HSE06+D3(BJ) predicts that Ti2AsPSe8 (#12) (remark: doubtful: it includes the strain energy of another functional's geometry) has a mixing energy relative to TiAsSe4 and TiPSe4 in the P2/m structure of 2.134 meV/atom.